Calculated properties

compound  space group  case  functional  work function φ [eV]
SnNiMn(10-10) surface  P6₃/mmc  thickness t = 11.2 Å  HSE06  4.5
HfPd2Cu  I4/mmm  (100) surface, 5.9 Å film  r²SCAN+SOC  4.3
Bi₂In₃Ca(001) surface  C2/c  thickness t = 13.2 Å  PBEsol  4.0
Mg2La8In  C2/m  (110) surface, 10.4 Å film  HSE06  2.8